triclinic YTiAu6 intermetallic [P1, No. 1], P1 ordering, 67% unlike pairs by GGA-PBEsol → ΔH_f -0.54 eV per atom
hexagonal Kr [P63/mmc, No. 194], under 1.5 GPa pressure by TASK → harmonic mean of the directional hole effective masses 2.103 m_0